First-principles data

According to r²SCAN, tetragonal triiron boride (#82) has a volume of 9.9 A^3/atom.

At the r²SCAN level, BeNi4LuSb (#216) shows a volume of 15.2 A^3/atom.

At the r2SCAN+U level, Fe3SmBa2O8 (#123) shows a volume of 13.2 A^3/atom.

According to r2SCAN+U, CaCrF4 (Fddd) has a highest magnetic moment on any atom of 3.12 μ_B, a magnetization of 0.60 T and an energy of the lowest non-ferromagnetic order relative to the ferromagnetic state of 1 meV per magnetic atom.

According to HSE06, Mg2KRbP2 (#129) has a calculated direct band gap of 2.48 eV.

According to r²SCAN, CoCeSi (#129) (spin-paired calculation) has a volume of 17.8 A^3/atom.

According to r²SCAN, NbNa2O2 (#194) has a formation energy per atom of -1.87 eV per atom.

According to PBE, W2Mo2ReC5 (P-6m2) has a bulk modulus B0 of 377 GPa.

According to constrained RPA (on PBEsol's bands without spin), FeLa2LiO6 (#148) has a constrained-RPA on-site interaction U for the frontier d manifold of 2.1 eV, a JH (cRPA, frontier d bands) of 0.33 eV, a U/W (cRPA, frontier d bands) of 2.29 and a ratio (cost of electron transfer between two ions)/(orbital broadening by hopping) of 3.91.

At the an independent-particle absorption spectrum (r2SCAN+rVV10, shifted to HSE06's gap) level, PbCO3 (R3m) (gap: HSE06, wavelength: 589, thickness: 500) shows a calculated offset of the absorption edge above Eg of 0.08 eV and a spread in the absorption edge across light polarizations of 0.01 eV.

At the PBE level, zirconium monobromide (#12) shows a formation energy per atom of -0.82 eV per atom.

At the HSEsol level, CaKP (#129) shows a calculated direct band gap of 2.64 eV, a volumetric mass density of 1.99 g cm⁻³ and an energy relative to the most stable decomposition products of -49 meV per atom.